rev-vdW-DF2 gives an ordered monolayer of the amine C8H19N (R-NH2 → RNH2*, R = octyl) on bare NiAl(110) (remark: this kind of calculation missed its lab check) a packing density with the lower energy per molecule (3.46 vs. 4.33) of 3.46 molecules/nm². r²SCAN+rVV10 on rev-vdW-DF2 geometries predicts that an ordered monolayer of the thiol C10H5F17S (R-SH → RS* + H*, R = 1H,1H,2H,2H-perfluorodecyl, H* on a surface anion) on clean rutile SnO2(110) slab (remark: this kind of calculation missed its lab check; sensitive to the slab's thickness) has a grafting density σ with minimum energy per molecule (σ = 1.86, 2.33 or 3.11) of 1.86 molecules/nm². optB88-vdW on rev-vdW-DF2 geometries gives an ordered monolayer of the thiol C6H6S (R-SH → RS* + H*, R = phenyl, H* on a surface anion) on bare hexagonal La2O3(0001) (remark: this kind of calculation missed its lab check; at one density or more, includes a rearrangement of the surface) a grafting density σ with minimum energy per molecule (σ = 2.99, 3.74 or 4.99) of 3.74 molecules/nm². rev-vdW-DF2 gives an ordered monolayer of the sulfonic acid C6H6O3S (R-SO3H → RSO3* + ½ H2, R = phenyl) on bare (110)-oriented tantalum surface (remark: this kind of calculation missed its lab check; at one density or more, a packing with broken molecules is lower, so the layer may not last; at one density or more, a ring has leant over, and binds through its carbons) a grafting density σ with minimum energy per molecule (σ = 3.72, 4.35 or 5.21) of 3.72 molecules/nm². BEEF-vdW on rev-vdW-DF2 geometries predicts that an ordered monolayer of the phosphonic acid C6H2F5O3P (R-PO(OH)2 → RPO3H* + ½ H2, R = pentafluorophenyl) on bare (111)-oriented aluminum surface (remark: this kind of calculation missed its lab check) has a grafting density σ with minimum energy per molecule (σ = 2.9, 3.63 or 4.15) of 3.63 molecules/nm². BEEF-vdW on rev-vdW-DF2 geometries predicts that an ordered monolayer of the phosphonic acid C18H39O3P (R-PO(OH)2 → RPO3H* + H*, R = octadecyl, H* on a surface anion) on bare RuO2(110) surface (remark: this kind of calculation missed its lab check; r2SCAN+rVV10's magnetism here may be an artefact; at one density or more, not every molecule is bonded to the surface; at one density or more, protons moved, so the layer isn't quite the equation's product; at one density or more, without spin, though the layer may be magnetic; at one density or more, a proton has passed between the heads, so the equation gives their average form) has a grafting density σ with minimum energy per molecule (σ = 2.55, 3.4 or 5.1) of 2.55 molecules/nm². rev-vdW-DF2 gives an ordered monolayer of the sulfonic acid C6H6O3S (R-SO3H → RSO3* + H*, R = phenyl, H* on a surface anion) on bare GaN(10-10) (remark: this kind of calculation missed its lab check) a grafting density σ with minimum energy per molecule (σ = 2.43, 3.04 or 4.06) of 3.04 molecules/nm². r²SCAN+rVV10 on rev-vdW-DF2 geometries gives an ordered monolayer of the amine C18H39N (R-NH2 → RNH2*, R = octadecyl) on clean rutile GeO2(110) slab (remark: this kind of calculation missed its lab check; sensitive to the slab's thickness; at one density or more, not every molecule is bonded to the surface) a grafting density σ with minimum energy per molecule (σ = 2.8, 3.74 or 4.2) of 2.80 molecules/nm². optB88-vdW on rev-vdW-DF2 geometries predicts that an ordered monolayer of the carboxylic acid C13H26O2 (R-COOH → RCOO* + H*, R = dodecyl, H* on a surface anion) on bare α-Al2O3(1-102) (remark: this kind of calculation missed its lab check) has a packing density with the lower energy per molecule (2.74 vs. 4.11) of 4.11 molecules/nm². optB88-vdW on rev-vdW-DF2 geometries gives an ordered monolayer of the thiol C18H38S (R-SH → RS* + ½ H2, R = octadecyl) on bare Nb(110) (remark: this kind of calculation missed its lab check) a grafting density σ with minimum energy per molecule (σ = 3.72, 4.34 or 5.21) of 4.34 molecules/nm². optB88-vdW on rev-vdW-DF2 geometries predicts that an ordered monolayer of the alkyne C10H18 (R-C≡CH → RCC* + ½ H2, R = octyl) on bare Pt(111) (remark: this kind of calculation missed its lab check) has a grafting density σ with minimum energy per molecule (σ = 3.75, 4.28 or 5) of 3.75 molecules/nm². optB88-vdW on rev-vdW-DF2 geometries gives an ordered monolayer of the sulfonic acid C6H6O3S (R-SO3H → RSO3* + H*, R = phenyl, H* on a surface anion) on clean rutile TiO2(110) slab (remark: this kind of calculation missed its lab check; sensitive to the slab's thickness; at one density or more, not every molecule is bonded to the surface; at one density or more, protons moved, so the layer isn't quite the equation's product) a grafting density σ with minimum energy per molecule (σ = 2.61, 3.49 or 5.23) of 2.61 molecules/nm².